DFT results

Crystal & Case & Functional & Remark & Mixing enthalpy ΔH_mix with respect to SnGeSe₂ and SnGeS₂ in the same 2D structure [meV atom⁻¹] \\
\hline
SnGeSeS & freestanding sheet & DFT (PBEsol) & doubtful: it includes the strain energy of another functional's geometry & 23.63 \\
Sn₂Ge₂SeS₃ & freestanding sheet & DFT (PBEsol) & doubtful: it includes the strain energy of another functional's geometry & 14.51 \\